[r²SCAN] monoclinic Cs2SnH4F10 (space group P21/c, no. 14): minimum H–F interatomic distance = 0.96 Å, minimum Sn–F interatomic distance = 1.95 Å, minimum Cs–F interatomic distance = 3.07 Å
[r2SCAN+rVV10] tetragonal Ra3Zr2S7 (space group I4/mmm, no. 139): minimum Zr–S interatomic distance = 2.51 Å, minimum Ra–S interatomic distance = 3.20 Å
[r2SCAN+rVV10] C6H6CaCl2N2O (space group Pc): minimum N–H interatomic distance = 1.01 Å, minimum C–H interatomic distance = 1.08 Å, minimum C–O interatomic distance = 1.24 Å, minimum C–N interatomic distance = 1.33 Å, closest C–C contact distance = 1.39 Å, minimum Ca–O interatomic distance = 2.28 Å
[r²SCAN] tetragonal ZrPt5Cu2 (space group I4/mmm, no. 139): minimum Pt–Cu interatomic distance = 2.62 Å, closest Pt–Pt contact distance = 2.82 Å, minimum Zr–Pt interatomic distance = 2.82 Å
[r²SCAN] YGaSn (space group P3m1): minimum Ga–Sn interatomic distance = 2.69 Å, minimum Y–Ga interatomic distance = 2.93 Å
[r²SCAN] Sc3Mg2Hf2 (space group Cmmm): closest Hf–Hf contact distance = 2.77 Å, closest Mg–Mg contact distance = 3.10 Å, minimum Sc–Hf interatomic distance = 3.12 Å, closest Sc–Sc contact distance = 3.13 Å
[r²SCAN] hexagonal Mg3Ru2CuSn3 (space group P-62m, no. 189): minimum Mg–Cu interatomic distance = 2.60 Å, minimum Mg–Ru interatomic distance = 2.73 Å, minimum Cu–Sn interatomic distance = 2.82 Å
[r2SCAN+rVV10] orthorhombic Cs3WS4 (space group Pnma, no. 62): minimum W–S interatomic distance = 2.24 Å, minimum Cs–S interatomic distance = 3.42 Å
[r²SCAN] Chevrel-phase LaMo6Se8: minimum Mo–Se interatomic distance = 2.52 Å, minimum La–Se interatomic distance = 2.93 Å
[r²SCAN] orthorhombic ZrNbN2 (space group Pbcm, no. 57): minimum Nb–N interatomic distance = 2.20 Å, minimum Zr–N interatomic distance = 2.24 Å
[r²SCAN] hexagonal TiPdZn (space group P-62m, no. 189): minimum Pd–Zn interatomic distance = 2.62 Å, minimum Ti–Pd interatomic distance = 2.73 Å
[r2SCAN+rVV10] monoclinic SrAgBiS3 (space group P21/m, no. 11): minimum Ag–S interatomic distance = 2.59 Å, minimum Bi–S interatomic distance = 2.77 Å, minimum Sr–S interatomic distance = 3.05 Å